First-principles data

| Crystal | Space group | Case | Functional | Remark | Result |
|---|---|---|---|---|---|
| ordered Hf0.5Zr0.5O2 | Pc | S_O center, polar orthorhombic phase, Hf and Zr in alternate (001) planes, charge +1, spin 1/2, on the O site with 2 Hf and 1 Zr at a mean 2.11 Å, about C1 symmetry, nucleus: O with 2 Hf at 2.07 to 2.20 Å and 1 Zr at 2.17 Å, 2.6 Å from the atom with the most spin | r²SCAN on HSE06 geometries | this charge is never the stable one | ∫(ρ↑ − ρ↓) dV over the atom's Voronoi cell 0.108 electrons |
| rutile SnO2 | P42/mnm | Ag on Sn's site, charge -1, spin 1, about D2h symmetry, nucleus: Sn with 6 O at 2.02 to 2.08 Å, 3.72 Å from the atom with the most spin, mean of 4 alike | r²SCAN on HSE06 geometries | - | ∫(ρ↑ − ρ↓) dV over the atom's Voronoi cell 0.002 electrons |
| beta-Ga2O3 | C2/m | Ag on Ga's site, charge -1, spin 1/2, on the Ga site with 6 O at a mean 2.00 Å, about C1 symmetry, nucleus: Ag with 6 O at 2.08 to 2.41 Å, part of the defect and with the most spin | r²SCAN on HSE06 geometries | - | ∫(ρ↑ − ρ↓) dV over the atom's Voronoi cell 0.511 electrons |
| Si2N2O | Cmc21 | vanadium substituting for Si, charge -1, spin 1, about C1 symmetry, nucleus: V with 1 O at 1.81 Å and 3 N at 1.92 to 1.95 Å, part of the defect and with the most spin | hybrid DFT (HSE06) | - | ∫(ρ↑ − ρ↓) dV over the atom's Voronoi cell 1.828 electrons; PAW-sphere s spin population of the atom 0.013 electrons; net p-electron spin within the atom's projector augmented-wave sphere 0.011 electrons; d contribution to the site's PAW-sphere spin magnetisation 1.794 electrons |
| 4H-SiC | P63mc | Be_Si–As_Si complex, 4H polytype, charge 0, spin 1/2, on the hexagonal site of Si and the quasi-cubic site of Si, about C1 symmetry, nucleus: Si with 4 C at 1.86 to 1.90 Å, 1.86 Å from the atom with the most spin, the 3rd highest in isotropic coupling's size of 3 such | DD-PBE0 on HSE06 geometries | - | ∫(ρ↑ − ρ↓) dV over the atom's Voronoi cell 0.005 electrons |
| m-HfO2 | - | S_O–Ca_Hf complex, charge +1, spin 1/2, on the O site with 3 Hf at a mean 2.08 Å, about C1 symmetry, nucleus: Hf with 6 O at 2.02 to 2.20 Å and 1 S at 2.50 Å, 2.5 Å from the atom with the most spin | PBEsol on HSE06 geometries | this charge is never the stable one | ∫(ρ↑ − ρ↓) dV over the atom's Voronoi cell 0.004 electrons |
| diamond-cubic Ge | Fd-3m | Hg on Ge's site, at the measured lattice, charge -1, spin 1/2, about Cs symmetry, nucleus: Ge with 4 Ge at 2.44 to 2.46 Å, 6.23 Å from the atom with the most spin, mean of 2 alike | DD-PBE0 on HSE06 geometries | probably depends on the cell's size; sensitive to the k-mesh | ∫(ρ↑ − ρ↓) dV over the atom's Voronoi cell 0.028 electrons |
| rutile TiO2 | P42/mnm | Ir_Ti center, charge 0, spin 1/2, about C2h symmetry, nucleus: Ir with 6 O at 1.96 to 2.02 Å, part of the defect and with the most spin | hybrid DFT (HSE06) | - | ∫(ρ↑ − ρ↓) dV over the atom's Voronoi cell 0.666 electrons; PAW-sphere s spin population of the atom 0.041 electrons; net p-electron spin within the atom's projector augmented-wave sphere 0.004 electrons; d contribution to the site's PAW-sphere spin magnetisation 0.670 electrons |